Q: What does r2SCAN+rVV10 give for V(110) on Ti-ended Ti2AlN(0001) (211 MAX structure)?
A: The interfacial cleavage energy is 5.04 J m-2, the work of adhesion Wad (at most 2γ_metal) is 5.04 J m-2, the contact angle θ is 44 degrees and the interface spacing is 2.33 Å.

Q: What does r2SCAN+rVV10 give for an AlInP2(112) [P-4m2] [zincblende (110)]/HgCdTe2(100) [P-4m2] [zincblende (110)] junction?
A: The work of separation (WoS) is 0.60 J m-2, the shortest nearest-neighbour distance across the interface is 2.48 Å and the interface dipole potential step ΔV is 0.23 eV.

Task: estimate the r2SCAN+rVV10 result for a Hf3Al3C5(0001) [P63/mmc]/Ag2MoO4(111) [Fd-3m] junction (remark: this method failed a lab check: work of separation).
Answer: work of separation (WoS) 2.82 J m-2

Q: What does r2SCAN+rVV10 give for a Pt2B(10-10) [P63/mmc]/Rb2SnCl6(111) [Fm-3m] junction (remark: this method failed a lab check: work of separation)?
A: The work of separation (WoS) is 0.37 J m-2.

Task: estimate the r2SCAN+rVV10 result for Pm-3m Cu3Au(110) on Pbcm CaNb2O4(010) (remark: this method failed a lab check: work of separation).
Answer: work of separation (WoS) 1.33 J m-2

Q: What does r2SCAN+rVV10 give for a ZrGe2(010) [Cmcm]/FePt(001) [P4/mmm] junction?
A: The work of separation (WoS) is 4.48 J m-2, the shortest nearest-neighbour distance across the interface is 2.54 Å and the contact potential difference Φ(film) − Φ(substrate) is -0.24 eV.

Q: What does r2SCAN+rVV10 give for a TiC(100) [Fm-3m]/SiSe2(010) [Ibam] junction (remark: this method failed a lab check: work of separation)?
A: The work of separation (WoS) is 0.37 J m-2.

Task: estimate the r2SCAN+rVV10 result for Im-3m W(110) on C2/m CuAl(11-2).
Answer: work of separation (WoS) 4.11 J m-2, shortest nearest-neighbour distance across the interface 2.51 Å and contact potential difference Φ(film) − Φ(substrate) 0.74 eV

Task: estimate the r2SCAN+rVV10 result for Fe(110) on Ta-ended TaN(0001) (tungsten carbide structure).
Answer: interfacial cleavage energy 5.42 J m-2, work of adhesion Wad (at most 2γ_metal) 5.42 J m-2, contact angle θ 25 degrees and interface spacing 2.27 Å

Task: estimate the r2SCAN+rVV10 result for a PbTe(100) [Fm-3m]/ZnGa2S4(100) [I-4] junction.
Answer: work of separation (WoS) 0.31 J m-2, shortest nearest-neighbour distance across the interface 2.60 Å and interface dipole potential step ΔV -1.01 eV

Task: estimate the r2SCAN+rVV10 result for a MgB9N(0001) [R-3m]/BeO(0001)A [P63mc] junction.
Answer: work of separation (WoS) 2.23 J m-2, shortest nearest-neighbour distance across the interface 1.56 Å and interface dipole potential step ΔV 0.24 eV

Q: What does r2SCAN+rVV10 give for P6/mmm YSi2(10-10) on I41/amd ZrSiO4(100) (remark: this method failed a lab check: work of separation)?
A: The work of separation (WoS) is 0.63 J m-2.

Q: What does r2SCAN+rVV10 give for a CdS(110) [F-43m]/ZnCN2(110) [I-42d] junction?
A: The work of separation (WoS) is 0.65 J m-2, the shortest nearest-neighbour distance across the interface is 2.29 Å and the interface dipole potential step ΔV is -0.51 eV.

Q: What does r2SCAN+rVV10 give for the Pb(111)/BaO-terminated cubic perovskite-type BaZrO3(001) interface (remark: this method failed a lab check: a work of adhesion's change between two substrates)?
A: The interfacial cleavage energy is 0.49 J m-2, the work of adhesion Wad (at most 2γ_metal) is 0.49 J m-2 and the contact angle θ is 87 degrees.

Task: estimate the r2SCAN+rVV10 result for a CuAlSe2(110) [I-42d]/CuInS2(110) [I-42d] junction, lattice match 2.
Answer: interfacial separation energy per unit area 1.31 J m-2, smallest atom-to-atom distance between the two slabs 2.24 Å and interfacial dipole shift 0.16 eV

Task: estimate the r2SCAN+rVV10 result for a Cu2MgSiSe4(010) [Pmn21]/CuInS2(101) [I-42d] junction.
Answer: work of separation (WoS) 0.49 J m-2, shortest nearest-neighbour distance across the interface 2.27 Å and interface dipole potential step ΔV -0.46 eV